We ran HSE06 on MgPd2Ag (Fm-3m, No. 225) (remark: doubtful) and found that its average Fermi velocity is 11.17 10⁵ m/s. When Np (P4/nmm) is calculated with SOGGA11 (remark: doubtful), the average Fermi velocity is 2.350 10⁵ m/s. When Nb2CrRu (Fm-3m) is calculated with PBEsol (remark: doubtful), the average Fermi velocity is 3.468 10⁵ m/s. We ran rev-vdW-DF2 on L10 AuCu (P4/mmm, No. 123) ([110] axis strained uniaxially by -0.8%) (remark: doubtful) and found that its average Fermi velocity is 9.307 10⁵ m/s. We ran PBEsol on UAl3 (Pm-3m) (+2.25% uniaxial strain along [001]) (remark: not the ground state; doubtful) and found that its average Fermi velocity is 1.869 10⁵ m/s. When Ni2CuGa (P4/mmm, No. 123) is calculated with r2SCAN (remark: doubtful), the average Fermi velocity is 4.020 10⁵ m/s. When CeAu2In (Fm-3m) is calculated with AM05 (remark: doubtful), the average Fermi velocity is 2.238 10⁵ m/s. When BaLa2Ir (R-3m, No. 166) (biaxially strained by +1% in the (0001) plane) is calculated with r2SCAN (remark: doubtful), the average Fermi velocity is 3.080 10⁵ m/s. We ran LDA on NbPt (R-3m, No. 166) (remark: doubtful) and found that its average Fermi velocity is 5.753 10⁵ m/s. When alpha-Ti (P63/mmc) (+6.75% shear strain between [0001] and [11-20]) is calculated with HSEsol, the average Fermi velocity is 4.431 10⁵ m/s. When Pd2CuIn (P4/mmm) is calculated with r2SCAN (remark: doubtful), the average Fermi velocity is 6.227 10⁵ m/s. When NbZrN2 (P-6m2, No. 187) (lattice fixed to that of HfZrN2) is calculated with LDA (remark: doubtful), the average Fermi velocity is 4.007 10⁵ m/s. When Ti3Sn (Pm-3m, No. 221) (under +1.12% shear between [110] and [001]) is calculated with HISS (remark: doubtful), the average Fermi velocity is 2.820 10⁵ m/s. We ran TM on Pd3Mg (I4/mmm, No. 139) and found that its average Fermi velocity is 2.780 10⁵ m/s. When tetragonal cesium superoxide is calculated with PBEsol, the average Fermi velocity is 1.017 10⁵ m/s. We ran r²SCAN-L on WCu3 (Fm-3m, No. 225) (biaxially strained by -2.4% in the (001) plane) and found that its average Fermi velocity is 3.395 10⁵ m/s, its E_strain is 1.121 meV per atom and its avg. in-plane stress (+ = tension) is 0.023 GPa. When VPd3 (Pm-3m) is calculated with BEEF-vdW (remark: doubtful), the average Fermi velocity is 2.118 10⁵ m/s. We ran HSE06 on NbWMo2 (Fm-3m, No. 225) (lattice fixed to that of NbWCr2) (remark: doubtful) and found that its average Fermi velocity is 9.404 10⁵ m/s. We ran MS-B86bl on NbRu (P4/nmm, No. 129) (remark: doubtful) and found that its average Fermi velocity is 2.924 10⁵ m/s. We ran LDA on PdS (P63/mmc) (-1% biaxial strain in the (0001) plane) (remark: doubtful) and found that its average Fermi velocity is 3.520 10⁵ m/s. We ran PBEsol on CsCl-type PdIn (biaxially strained by +3% in the (111) plane) (remark: doubtful) and found that its average Fermi velocity is 9.592 10⁵ m/s and its E_strain is 18.20 meV per atom. We ran r2SCAN on Mn2CoPd (P4/mmm, No. 123) (remark: doubtful) and found that its average Fermi velocity is 2.906 10⁵ m/s. When NiAs-type ScTe (P63/mmc) (-0.8% uniaxial strain along [11-20]) is calculated with HSE06 (remark: doubtful), the average Fermi velocity is 5.089 10⁵ m/s. When HfWCSi (R3m, No. 160) (P = 5 GPa) is calculated with PBEsol, the average Fermi velocity is 3.900 10⁵ m/s.